Simulation summary

Within r²SCAN with semicore states, a Ga atom (bonded to 5 O at 1.86 to 2.07 Å) in low-density amorphous InGaZnO4 (5.53 g/cm³) (defect-free, quenched sample 5) (remark: such values missed their lab check; a learned potential made the glass) is found to have a NQCC C_Q for Ga-71 of -20.3 MHz.